DFT results

Calculations on P on S's site in zinc-blende ZnS [F-43m] (in its lowest form at each charge) with DD-r²SCAN (remark: not checked against measurements) yield a lowest principal value of the elastic dipole (positive if it expands the crystal) (charge +1, Fermi level at the valence band top) of 2.8 eV, a middle principal value of the elastic dipole (positive if it expands the crystal) (charge +1, Fermi level at the valence band top) of 10.4 eV and a highest principal value of the elastic dipole (positive if it expands the crystal) (charge +1, Fermi level at the valence band top) of 12.7 eV.
With GGA-PBEsol, we obtain for interstitial P in HfO2 [Pca21] (in the lowest form on its migration path) (remark: a rival form or path lies close; not checked against measurements) a lowest principal value of the elastic dipole (positive if it expands the crystal) (charge -1, Fermi level at the valence band top) of 18.0 eV, a middle principal value of the elastic dipole (positive if it expands the crystal) (charge -1, Fermi level at the valence band top) of 32.3 eV and a highest principal value of the elastic dipole (positive if it expands the crystal) (charge -1, Fermi level at the valence band top) of 36.8 eV.
Calculations on the N-H pair (N<sub>C</sub>–H<sub>i</sub>) in β-SiC (lowest-energy configuration for each charge state) with DD-r²SCAN (remark: not checked against measurements) yield a lowest principal value of the elastic dipole (positive if it expands the crystal) (charge 0) of -2.6 eV, a middle principal value of the elastic dipole (positive if it expands the crystal) (charge 0) of -0.4 eV and a highest principal value of the elastic dipole (positive if it expands the crystal) (charge 0) of 0.6 eV.
Calculations on an Ar interstitial (Ar<sub>i</sub>) in monoclinic Ga<sub>2</sub>O<sub>3</sub> (in the energetically most favorable arrangement on its migration route) with r2SCAN meta-GGA (remark: not checked against measurements) yield a lowest principal value of the elastic dipole (positive if it expands the crystal) (charge 0) of 13.8 eV, a middle principal value of the elastic dipole (positive if it expands the crystal) (charge 0) of 21.0 eV and a highest principal value of the elastic dipole (positive if it expands the crystal) (charge 0) of 25.6 eV.
With DD-r²SCAN, we obtain for a vacancy of O next to a vacancy of O in monoclinic ZrO2 [P21/c] (in its lowest form at each charge) (remark: the supercell may bias an open shell's anisotropy; not checked against measurements) a lowest principal value of the elastic dipole (positive if it expands the crystal) (charge +1, Fermi level at the valence band top) of -5.0 eV, a middle principal value of the elastic dipole (positive if it expands the crystal) (charge +1, Fermi level at the valence band top) of -3.7 eV and a highest principal value of the elastic dipole (positive if it expands the crystal) (charge +1, Fermi level at the valence band top) of -0.2 eV.
Calculations on interstitial N in zinc-blende GaP [F-43m] (in the lowest form on its migration path) with HSE06 hybrid DFT (remark: not checked against measurements) yield a lowest principal value of the elastic dipole (positive if it expands the crystal) (charge -1, Fermi level at the valence band top) of 0.7 eV, a middle principal value of the elastic dipole (positive if it expands the crystal) (charge -1, Fermi level at the valence band top) of 3.9 eV and a highest principal value of the elastic dipole (positive if it expands the crystal) (charge -1, Fermi level at the valence band top) of 11.7 eV.
With r2SCAN meta-GGA, we obtain for an Al antisite on the N site (AlN) in w-AlN (lowest-energy configuration for each charge state) (remark: not checked against measurements) a lowest principal value of the elastic dipole (positive if it expands the crystal) (charge +1, Fermi level at the valence band top) of 21.2 eV, a middle principal value of the elastic dipole (positive if it expands the crystal) (charge +1, Fermi level at the valence band top) of 21.2 eV and a highest principal value of the elastic dipole (positive if it expands the crystal) (charge +1, Fermi level at the valence band top) of 28.4 eV.
Calculations on N-site B (BN) in θ-TaN with GGA-PBEsol (remark: not checked against measurements) yield a lowest principal value of the elastic dipole (positive if it expands the crystal) of 5.0 eV, a middle principal value of the elastic dipole (positive if it expands the crystal) of 8.5 eV and a highest principal value of the elastic dipole (positive if it expands the crystal) of 8.5 eV.
With r2SCAN meta-GGA, we obtain for the B-C pair (BSi–CN) in β-Si<sub>3</sub>N<sub>4</sub> [P6<sub>3</sub>/m, hexagonal] (lowest-energy configuration for each charge state) (remark: not checked against measurements) a lowest principal value of the elastic dipole (positive if it expands the crystal) (charge 0) of -23.6 eV, a middle principal value of the elastic dipole (positive if it expands the crystal) (charge 0) of -2.0 eV and a highest principal value of the elastic dipole (positive if it expands the crystal) (charge 0) of -0.7 eV.
Calculations on interstitial B in CuAu-I ordered InGaAs2 [P-4m2] (an ordered alloy, in the lowest form on its migration path) with r2SCAN meta-GGA (remark: not checked against measurements) yield a lowest principal value of the elastic dipole (positive if it expands the crystal) (charge +1, Fermi level at the valence band top) of 0.2 eV, a middle principal value of the elastic dipole (positive if it expands the crystal) (charge +1, Fermi level at the valence band top) of 6.6 eV and a highest principal value of the elastic dipole (positive if it expands the crystal) (charge +1, Fermi level at the valence band top) of 16.2 eV.
With HSE06 hybrid DFT, we obtain for an oxygen divacancy (VO–VO) in alpha-Al<sub>2</sub>O<sub>3</sub> (lowest-energy configuration for each charge state) (remark: not checked against measurements) a lowest principal value of the elastic dipole (positive if it expands the crystal) (charge 0) of -6.7 eV, a middle principal value of the elastic dipole (positive if it expands the crystal) (charge 0) of -2.5 eV and a highest principal value of the elastic dipole (positive if it expands the crystal) (charge 0) of -0.8 eV.
Calculations on Fe on Zn's site in wurtzite ZnO [P63mc] (in its lowest form at each charge) with r2SCAN meta-GGA (remark: not checked against measurements) yield a lowest principal value of the elastic dipole (positive if it expands the crystal) (charge +1, Fermi level at the valence band top) of 1.6 eV, a middle principal value of the elastic dipole (positive if it expands the crystal) (charge +1, Fermi level at the valence band top) of 2.6 eV and a highest principal value of the elastic dipole (positive if it expands the crystal) (charge +1, Fermi level at the valence band top) of 2.6 eV.